TaAs [P-6m2] by optB88-vdW -> N(E) within ~0.2 eV of E_F 0.154 states/eV per atom, mean Fermi velocity ⟨v_F⟩ 3.412 10⁵ m/s, shear modulus (VRH average) 103.1 GPa, isotropic Young's modulus in the Voigt–Reuss–Hill (VRH) scheme 256.6 GPa, C11 236.8 GPa, C12 97.52 GPa
cementite-type Pd3P, uniaxial strain ε = -0.8% along [010] by AM05 -> N(E) within ~0.4 eV of E_F 0.382 states/eV per atom